DFT results

r2SCAN run on La3AlO6 [Cmc21] finished: volume = 15.6 Å³/atom
AMSET (r²SCAN's bands fitted to HSE06's, with spin-orbit coupling) run on ZnH2 (zinc dihydride) [P42/mnm], temperature: 300, bands: hse06, carriers: electrons, doping: 19 finished: share of polar phonons in the pure crystal's scattering of electrons at 300 K = 54 %, rate at which polar phonons scatter electrons in the pure crystal at 300 K = 4.0 per ps, Seebeck coefficient with 10¹⁹ electrons per cm³ at 300 K by AMSET = -191 μV/K